Computed values

| Crystal | Space group | Functional | Result |
|---|---|---|---|
| CaAgScSe3 | P21/m | r2SCAN | b-axis hole effective mass 0.22 m_0; mh* (5° from a) 1.1 m_0; hole effective mass at 5° from the normal to the ab plane 2.4 m_0 |
| Cs2KLaCl6 | P21/c | r2SCAN+rVV10 shifted to the HSE06 gap | photon energy at which the direct absorption coefficient reaches 1 μm⁻¹ 6.90 eV; calculated absorption edge offset above Eg 0.11 eV; photon energy at which the direct absorption coefficient reaches 10 μm⁻¹ 6.95 eV; α_direct at λ = 589 nm 0.00 per μm; ideal solar cell efficiency for a 0.5 μm thick absorber with direct absorption only 0.0 % |
| Ce2Al3Ge4 | Cmce | r2SCAN | magnetic moment at the Ce site 1.00 μB |
| RbLa2AgTe4 | Cmcm | r2SCAN+rVV10 | average volume per atom 36 A^3/atom |
| MgInGaS4 | I-4 | r2SCAN + spin-orbit coupling | r²SCAN bandgap including SOC 2.76 eV |
| FePt2Sn4 | R-3m | r2SCAN | Fe–Pt nearest-neighbor distance 2.58 Å; Pt–Sn nearest-neighbor distance 2.70 Å; Fe–Sn nearest-neighbor distance 2.79 Å |
| Hf4AsTe5 | C2/m | r2SCAN+rVV10 | small-sphere absorption in water over the 400–700 nm range 18 μm²/μm³; small-sphere absorption in water over the 700–1350 nm range 4.3 μm²/μm³ |
| Ca4PtN | C2/c | r2SCAN | number of 5d electrons per platinum atom in filled states 9.6; centre of gravity of the occupied Pt 5d states with respect to the Fermi energy -2.95 eV; number of 2p electrons per nitrogen atom in filled states 4.9; centre of gravity of the occupied N 2p states with respect to the Fermi energy -2.35 eV |